Simulation summary

Within r²SCAN and r²SCAN+rVV10, hexagonal dipotassium disulfide (K2S2) (P-62m, hexagonal) (remark: signs depend on the cell's orientation) is found to have an electronic contribution to the Pockels coefficient r11 of 0.06 pm/V. Within r²SCAN and r²SCAN+rVV10, hexagonal tungsten(IV) telluride (WTe2) (P-6m2, hexagonal) (remark: signs depend on the cell's orientation) is found to have an electronic contribution to the Pockels coefficient r22 of -0.10 pm/V.